Simulation summary

formula; symmetry; theory; magnetic moment per atom [μ_B/atom]
CsSrCl3; Pnma; r²SCAN+rVV10; 0.00